Calculated properties

the gas-phase ligand exchange SnCl4 + Ga(CH3)3 → Sn(CH3)Cl3 + Ga(CH3)2Cl by ωB97X-D3(BJ) → Sn-C distance (new bond in the first product) 2.10 Å, Sn-C Mayer bond order (new bond in the first product) 1.08, Hirshfeld charge on the Sn in the first product 0.56 e, Ga-Cl distance (new bond in the second product) 2.17 Å, Ga-Cl Mayer bond order (new bond in the second product) 1.04, Hirshfeld charge on the Ga in the second product 0.53 e
TS of the ligand exchange SnH(CH₃)₃(g) + SiH₄(g) → SnH₂(CH₃)₂(g) + SiH₃CH₃(g), reaction path with spin multiplicity 1 by ωB97X-D3(BJ) → Sn-C distance (breaking bond) 2.54 Å, Sn-C Mayer bond order (breaking bond) 0.38, Si-H distance (breaking bond) 1.58 Å, Si-H Mayer bond order (breaking bond) 0.57, Sn-H distance (forming bond) 1.92 Å, Sn-H Mayer bond order (forming bond) 0.32